Calculated properties

NdRu4P12 (space group Im-3) / r2SCAN meta-GGA / shear modulus: 110 GPa / E: 273 GPa / Poisson's ratio ν: 0.24 / crystallographic density D$_x$: 5.81 g/cm3 / bulk modulus: 175 GPa / A^U: 0.00
Mg$_4$PtSi$_2$ (space group R$\bar{3}$m, No. 166) / r2SCAN meta-GGA / shear modulus: 37.8 GPa / E: 95.6 GPa / Poisson's ratio ν: 0.27 / crystallographic density D$_x$: 4.10 g/cm3 / bulk modulus: 67.5 GPa / A^U: 0.38
Ba$_3$Sn$_2$ (space group P4$_3$2$_1$2, No. 96) / r2SCAN meta-GGA / shear modulus: 16.1 GPa / E: 40.5 GPa / Poisson's ratio ν: 0.26 / crystallographic density D$_x$: 5.36 g/cm3 / bulk modulus: 27.8 GPa / A^U: 0.40
Co4Al5Si (space group C2/m) / r2SCAN meta-GGA / shear modulus: 90.6 GPa / E: 229 GPa / Poisson's ratio ν: 0.26 / crystallographic density D$_x$: 5.09 g/cm3 / bulk modulus: 161 GPa / A^U: 0.25
monoclinic silver(I) carbonate / r2SCAN meta-GGA / shear modulus: 16.7 GPa / E: 46.2 GPa / Poisson's ratio ν: 0.38 / crystallographic density D$_x$: 6.10 g/cm3 / bulk modulus: 46.6 GPa / A^U: 5.8 [observed: density 6077 kg/m³ (298 K)]
YPdPtAu (space group Pmmm, No. 47) / r2SCAN meta-GGA / shear modulus: 53.4 GPa / E: 143 GPa / Poisson's ratio ν: 0.34 / crystallographic density D$_x$: 13.7 g/cm3 / bulk modulus: 151 GPa / A^U: 0.19
Ca$_2$Rh$_4$GaSn$_3$ (space group P$\bar{4}$m2, No. 115) / r2SCAN meta-GGA / shear modulus: 24.4 GPa / E: 68.0 GPa / Poisson's ratio ν: 0.39 / crystallographic density D$_x$: 7.42 g/cm3 / bulk modulus: 106 GPa / A^U: 0.45
ScPd6In5 (space group Cmmm) / r2SCAN meta-GGA / shear modulus: 37.4 GPa / E: 103 GPa / Poisson's ratio ν: 0.37 / crystallographic density D$_x$: 9.98 g/cm3 / bulk modulus: 133 GPa / A^U: 2.1
Ba2CaC6O6N6 (space group R-3) / r2SCAN meta-GGA / shear modulus: 24.9 GPa / E: 65.4 GPa / Poisson's ratio ν: 0.32 / crystallographic density D$_x$: 3.63 g/cm3 / bulk modulus: 49.4 GPa / A^U: 4.7
CaMgGe (space group P$\bar{6}$2m, No. 189) / r2SCAN meta-GGA / shear modulus: 45.3 GPa / E: 105 GPa / Poisson's ratio ν: 0.16 / crystallographic density D$_x$: 3.30 g/cm3 / bulk modulus: 51.4 GPa / A^U: 0.01
Sc$_3$Ni$_6$Ge$_2$ (space group Im$\bar{3}$m, No. 229) / r2SCAN meta-GGA / shear modulus: 75.1 GPa / E: 191 GPa / Poisson's ratio ν: 0.27 / crystallographic density D$_x$: 6.82 g/cm3 / bulk modulus: 138 GPa / A^U: 0.49
Cu$_3$Ru$_4$O$_{12}$ (space group Im$\bar{3}$, No. 204) / r2SCAN meta-GGA / shear modulus: 109 GPa / E: 284 GPa / Poisson's ratio ν: 0.30 / crystallographic density D$_x$: 6.61 g/cm3 / bulk modulus: 241 GPa / A^U: 0.48